Calculated properties

YAgSe2 (space group P2/m) | DFT (LDA) | reciprocal of the direction-averaged inverse hole effective mass: 0.282 m0
Cu2AlGaSe2Te2 (space group C2) | DFT-PBEsol | reciprocal of the direction-averaged inverse hole effective mass: 0.169 m0 | arithmetic mean of the Voigt and Reuss shear moduli: 27.54 GPa | polycrystalline Young's modulus (Hill): 72.12 GPa | highest phonon frequency at q = 0 for the cell used in the calculation: 324.8 cm^-1 | formation energy referenced to the I212121 phases of CuAlSeTe and CuGaSeTe: 0.703 meV/atom | polycrystalline Poisson's ratio ν (Hill average): 0.309
Hg2SnSiP4 (space group I-4) | DFT-PBEsol | reciprocal of the direction-averaged inverse hole effective mass: 0.142 m0 | arithmetic mean of the Voigt and Reuss shear moduli: 35.53 GPa | polycrystalline Young's modulus (Hill): 91.97 GPa | elastic stiffness constant C11: 106.9 GPa | elastic stiffness constant C12: 57.22 GPa
Mg3HgZn4Te8 (space group P3m1) | DFT-r2SCAN | reciprocal of the direction-averaged inverse hole effective mass: 0.319 m0
Na5CuSbAs (space group R3m) | DFT-r2SCAN | reciprocal of the direction-averaged inverse hole effective mass: 0.517 m0
InGaAs2O8 (space group Immm) | DFT-r2SCAN | reciprocal of the direction-averaged inverse hole effective mass: 1.449 m0 | highest phonon frequency at q = 0 for the cell used in the calculation: 823.5 cm^-1 | formation energy referenced to the Cmmm phases of GaAsO4 and InAsO4: 23.28 meV/atom
SrSnSeO6 (space group P312) | DFT-PBEsol (remark: doubtful) | reciprocal of the direction-averaged inverse hole effective mass: 4.413 m0
Ba2PbSrO4 (space group Cmmm) | optB88-vdW (remark: doubtful) | reciprocal of the direction-averaged inverse hole effective mass: 0.982 m0
Ca2SiO4 (space group P21/m) | DFT-PBEsol (remark: doubtful) | reciprocal of the direction-averaged inverse hole effective mass: 2.788 m0
B1 CsF | DFT-PBEsol | reciprocal of the direction-averaged inverse hole effective mass: 1.802 m0
Cd5MgS4Te2 (space group P3m1) | DFT-r2SCAN | reciprocal of the direction-averaged inverse hole effective mass: 0.312 m0
BaSn2S3 (space group I4/mmm) | MN15-L | reciprocal of the direction-averaged inverse hole effective mass: 0.136 m0
Zn2GaNO2 (space group Cmc2_1) | DFT-r2SCAN | reciprocal of the direction-averaged inverse hole effective mass: 0.664 m0
CdPb3Ga4O10 (space group P1) | DFT-r2SCAN (remark: doubtful) | reciprocal of the direction-averaged inverse hole effective mass: 2.386 m0
K2CaIBr3 (space group Cm) | DFT-r2SCAN (remark: doubtful) | reciprocal of the direction-averaged inverse hole effective mass: 1.356 m0
CsBaCl3 (space group P4/mbm) | PBEsol+D3 (remark: doubtful) | reciprocal of the direction-averaged inverse hole effective mass: 2.063 m0